First-principles data

## H interstitial in amorphous InGaZnO4 (cooling rate 3 K/ps), EF − E_CBM = 0, Δμ = 0 with respect to ½H2
HSE06 hybrid DFT results
remark: a learned potential made the glass; not checked against measurements
σ(E_f) over sites, q = +1: 0.18 eV
SD over sites of the formation energy E_f in the -1 charge state (non-hydride configurations excluded at -1): 0.27 eV